| crystal | symmetry | functional | bandgap calculated with spin–orbit coupling (SOC) [eV] |
|---|---|---|---|
| scandium hafnium phosphide (Sc2HfP) | #63 | r2SCAN | 0.00 |